Simulation summary

θ-aluminum trifluoride was studied in r2SCAN, where its ε(0) equals 4.7. Measurements on AlF3 (R-3c) find a static permittivity of 6. Within r2SCAN, triclinic HfP₂O₇ (hafnium diphosphate) in P1̄ is found to have an ε(0) of 7.7. orthorhombic O4 Se1 Zr1 in Pnma was studied in r2SCAN, where its ε(0) equals 12.9. Within r2SCAN, monoclinic Be1 Ga1 Hf1 N3 in Cc is found to have an ε(0) of 12.6. monoclinic Sb1 Sn2 Te8 Y3 in C2/m was studied in r2SCAN+rVV10, where its ε(0) equals 40.4. Within r2SCAN, orthorhombic O8 Sr2 Ti3 in Cmm2 is found to have an ε(0) of 107.6. Within r2SCAN, monoclinic Al₂O₃ (aluminium oxide) in C2/m is found to have an ε(0) of 8.1. As measured, Al2O3 (phase not stated) has a static permittivity of 9 (293 K, at 60 Hz). La(N3)F2 in P21/m was studied in r2SCANh, where its ε(0) equals 7.8. orthorhombic Al1 As3 Cd1 Si1 in C222₁ was studied in HSEsol, where its ε(0) equals 11.7. Within B3LYP, tetragonal Al1 B1 Li1 Na1 Te4 in I4̄ is found to have an ε(0) of 8.2. hexagonal As3 Ge1 Na1 Si2 in P6₃ was studied in r2SCAN, where its ε(0) equals 20.0. triclinic Mn1 P5 Si3 in P1 was studied in r2SCAN, where its ε(0) equals 21.9.